tetragonal intermetallic Ta3Nb4Mn (space group P4/mmm, no. 123), (1 1 0) facet, 4.5-Å-thick slab; r²SCAN; calculated band gap 0.00 eV
CuAlSSe (space group Cc); PBEsol0; calculated maximum gap around the Fermi energy 3.240 eV; calculated E_gap (HOMO-LUMO) 3.240 eV
Cu2SnS3 (space group Fdd2), (010) surface, 17.1 Å film; HISS; EA 4.71 eV
Mg6CoSn2 (space group P-62m), neutral Sn-on-Mg antisite (13-fold site), 27-atom cell; optB86b-vdW (remark: doubtful); total magnetization of the cell 1.63 Bohr magnetons
tetragonal indium mononitride (space group I4/mmm, no. 139), neutral V_In defect, in-plane strain: -2.4% biaxial, plane: (001), cell size: 32 atoms, μ_In at the In-rich limit; GGA-PBEsol; formation energy E_f 3.78 eV
ZrS (space group P4/nmm), (100) surface, 16.1 Å film; r²SCAN; E_vac − E_F 3.28 eV
orthorhombic copper germanium selenide, Pd_Cu defect, site fraction 1/10; r²SCAN; density of states within about 0.4 eV of the Fermi energy 0.259 states/eV per atom
magnesium metasilicate post-perovskite, Sn_Mg defect, site fraction 1/6; HSE06; calculated maximum gap around the Fermi energy 3.540 eV; calculated E_gap (HOMO-LUMO) 3.540 eV [experimental value: undoped MgSiO3 (enstatite, Pbca): band gap 8.8 eV (300 K, normal-incidence specular reflectance)]
orthorhombic UCdO4 (uranium cadmium oxide) (space group Cmmm, no. 65), neutral U_Cd defect, 24-atom supercell; HSE06 (remark: doubtful); calculated maximum gap around the Fermi energy 1.293 eV
hexagonal Sn2GeSi (space group P-6m2, no. 187), Sb_Si defect, site fraction 1/8; r²SCAN (remark: doubtful); density of states within about 0.4 eV of the Fermi energy 0.183 states/eV per atom
tetragonal CdHg3Te4 (cadmium mercury telluride) (space group P-4m2, no. 115), neutral V_Te defect (next to 2 Cd and 2 Hg), 32-atom supercell; HSE06; calculated maximum gap around the Fermi energy 0.881 eV; calculated E_gap (HOMO-LUMO) 0.881 eV
D03 triiron silicide, In_Si defect, 25% In-doped; GGA-PBEsol; cell parameter a 5.633 Å; average bond length at the dopant site (8 nearest neighbors) 2.536 Å; lattice volume change on a per-atom basis 5.732 %
monoclinic intermetallic Cu3AuIn5Sn3 (space group Cm, no. 8); r²SCAN; density of states within about 0.4 eV of the Fermi energy 0.321 states/eV per atom; enthalpy of mixing ΔH_mix from the I-42m end members Au4In5Sn3 and Cu4In5Sn3 4.345 meV atom⁻¹
CrRh8, (100) film, about 8 Å thick ({110} on the underlying cubic axes); r²SCAN; E_vac − E_F 4.37 eV
rhombohedral KTlO2 (potassium thallium oxide) (space group R-3m, no. 166), In_Tl defect, site fraction 1/13; GGA-PBEsol; substitution energy -2.13 eV
WSSe, Sb_W defect (next to 4 S and 2 Se) in a sheet, 25% Sb-doped; GGA-PBEsol; calculated maximum gap around the Fermi energy 0.326 eV; calculated E_gap (HOMO-LUMO) 0.000 eV